First-principles data

- amorphous SiO2 surface with 1.4 free OH/nm², etch step (*O)3Si(OH) + HF(g) + HF(g) → (*O)2SiF(OH) + *OH + HF(g) (HF breaking the Si-O back bond, with a second HF as the proton's relay), at the Si that starts bonded to O at 1.62, O at 1.63, O at 1.65 and O at 1.66 Å, whose 1.66 Å bond breaks, 1.45 nm² cell: r2SCAN+rVV10 (remark: one patch of a glass that a learned potential made; one site of one small amorphous model; the surface is metastable, as it has a lower form) equilibrium length of the product's new Si-F bond 1.60 Å, equilibrium length of the product's new O-H bond 0.96 Å